3C-carborundum, Nb replacing C, charge +1, Nb relaxed off the site, no free-carrier scattering, 1e20 defects/cm³
functional: HSE06 (partly with r2SCAN force constants) + T-matrix and Boltzmann transport
remark: the same calculation in r2SCAN missed its lab check on dopants that give free carriers; the defect's scattering is probably a little low; from a small supercell, whose images affect the defect strongly
mode-averaged phonon-defect scattering rate at 2 THz with only the interatomic force constants (IFCs) perturbed: 0.35 ns⁻¹
mode-averaged phonon-defect scattering rate at 3 THz with only the interatomic force constants (IFCs) perturbed: 2.2 ns⁻¹
mode-averaged phonon-defect scattering rate at 4 THz with only the interatomic force constants (IFCs) perturbed: 11 ns⁻¹
mode-averaged phonon-defect scattering rate at 6 THz with only the interatomic force constants (IFCs) perturbed: 250 ns⁻¹
mode-averaged phonon-defect scattering rate at 8 THz with only the interatomic force constants (IFCs) perturbed: 200 ns⁻¹
mode-averaged phonon-defect scattering rate at 12 THz with only the interatomic force constants (IFCs) perturbed: 140 ns⁻¹